Calculated properties

Q: What does scalar-relativistic CCSD(T) give for a free pair of neutral oxygen and ruthenium atoms (lowest electronic state found, classical scattering by the repulsive part of the potential, by centre-of-mass energy) (remark: not checked against measurements)?
A: The momentum-transfer cross section (at 100 eV) is 2.44 Å², the momentum-transfer cross section (at 300 eV) is 1.54 Å² and the momentum-transfer cross section (at 1000 eV) is 0.809 Å².

Task: estimate the scalar-relativistic LDA result for a free pair of neutral argon and thallium atoms (lowest electronic state found, classical scattering by the repulsive part of the potential, by centre-of-mass energy) (remark: not checked against measurements).
Answer: momentum-transfer cross section (at 100 eV) 4.71 Å², momentum-transfer cross section (at 300 eV) 2.84 Å², momentum-transfer cross section (at 1000 eV) 1.53 Å² and momentum-transfer cross section (at 3000 eV) 0.790 Å²

Q: What does scalar-relativistic ωB97M-V give for a free pair of neutral sodium and thallium atoms (lowest electronic state found, classical scattering by the repulsive part of the potential, by centre-of-mass energy) (remark: not checked against measurements)?
A: The momentum-transfer cross section (at 100 eV) is 3.94 Å², the momentum-transfer cross section (at 300 eV) is 2.37 Å², the momentum-transfer cross section (at 1000 eV) is 1.21 Å² and the momentum-transfer cross section (at 3000 eV) is 0.599 Å².

Task: estimate the scalar-relativistic CCSD(T) result for an isolated pair of neutral F and Ar atoms (lowest electronic state found, classical scattering by the repulsive part of the potential, by centre-of-mass energy) (remark: not checked against measurements).
Answer: momentum-transfer cross section (at 100 eV) 2.17 Å², momentum-transfer cross section (at 300 eV) 1.26 Å², momentum-transfer cross section (at 1000 eV) 0.576 Å² and momentum-transfer cross section (at 3000 eV) 0.228 Å²

Task: estimate the scalar-relativistic PBE0 result for an isolated pair of neutral O and Zr atoms (lowest electronic state found, classical scattering by the repulsive part of the potential, by centre-of-mass energy) (remark: not checked against measurements).
Answer: momentum-transfer cross section (at 100 eV) 2.53 Å², momentum-transfer cross section (at 300 eV) 1.59 Å², momentum-transfer cross section (at 1000 eV) 0.786 Å² and momentum-transfer cross section (at 3000 eV) 0.351 Å²

Task: estimate the scalar-relativistic MP2 result for a free pair of neutral calcium and xenon atoms (lowest electronic state found, classical scattering by the repulsive part of the potential, by centre-of-mass energy) (remark: not checked against measurements).
Answer: momentum-transfer cross section (at 100 eV) 5.34 Å², momentum-transfer cross section (at 300 eV) 3.06 Å², momentum-transfer cross section (at 1000 eV) 1.49 Å² and momentum-transfer cross section (at 3000 eV) 0.735 Å²

Task: estimate the scalar-relativistic CCSD(T) result for a free pair of neutral cobalt and lanthanum atoms (lowest electronic state found, classical scattering by the repulsive part of the potential, by centre-of-mass energy) (remark: not checked against measurements; less sure, as one determinant describes the pair poorly).
Answer: momentum-transfer cross section (at 100 eV) 4.00 Å², momentum-transfer cross section (at 300 eV) 2.66 Å², momentum-transfer cross section (at 1000 eV) 1.54 Å² and momentum-transfer cross section (at 3000 eV) 0.818 Å²

Task: estimate the scalar-relativistic LDA result for an isolated pair of neutral Br and Sb atoms (lowest electronic state found, classical scattering by the repulsive part of the potential, by centre-of-mass energy) (remark: not checked against measurements).
Answer: momentum-transfer cross section (at 100 eV) 5.04 Å², momentum-transfer cross section (at 300 eV) 3.16 Å², momentum-transfer cross section (at 1000 eV) 1.76 Å² and momentum-transfer cross section (at 3000 eV) 0.920 Å²